Computed values

copper [Fm-3m, #225], Si on Cu's site at the 1/2⟨110⟩ 60° dislocation, b = 1/2⟨110⟩, line direction ⟨110⟩, slip plane (111), defect spacing of 7.6 Å along the line / PBEsol / distance from Si to its nearest atom (at the core) 2.38 Å / Löwdin charge of Si (at the core) -1.06 e / distance of its best site from the core's centre 3.5 Å / excess Voronoi volume of its best site in the clean core -2.9 %
aluminum nitride [P6₃mc, #186], Si on Al's site at the threading screw (c-type) dislocation, b = [0001], line direction [0001], lowest-energy core found, one defect every 10.0 Å along the line / r2SCAN / distance from Si to its nearest atom (at the core, charge +1) 1.7 Å / Löwdin charge of Si (at the core, charge +1) 1.46 e / distance of its best site from the core's centre (charge +1) 2.7 Å / excess Voronoi volume of its best site in the clean core (charge +1) -10.1 %
silicon carbide [F-43m, #216], Si on C's site at the extrinsic stacking fault on (111), q = 0 / r2SCAN / distance from Si to its nearest atom (on the site nearest the fault plane) 2.149 Å / distance from Si to its nearest atom (far from the fault) 2.146 Å / relaxation volume (far from the fault) 15.8 Å³
aluminum [Fm-3m, #225], Si on Al's site at the 1/2⟨110⟩ 60° dislocation, b = 1/2⟨110⟩, line direction ⟨110⟩, slip plane (111), defect spacing of 8.5 Å along the line / PBEsol / distance from Si to its nearest atom (at the core) 2.65 Å / Löwdin charge of Si (at the core) 0.02 e / distance of its best site from the core's centre 2.8 Å / excess Voronoi volume of its best site in the clean core -2.3 %